Calculated properties

Calculations on Cd4SSn2Te5 [P3m1] with HSE06 (remark: doubtful: it includes the strain energy of another functional's geometry) yield an energy of formation of -0.35 eV/atom.
Calculations on La2Pd [R-3m] with r²SCAN (remark: doubtful: it relaxed to a cell whose proportions differ from the given one's by over 8%) yield an energy of formation of -0.48 eV/atom.
Calculations on MgPt4Zn3 [I4/mmm] with PBEsol yield an energy of formation of -0.64 eV/atom.
Calculations on HgP2 [R3m] with HSE06 (remark: doubtful: it includes the strain energy of another functional's geometry) yield an energy of formation of 0.03 eV/atom.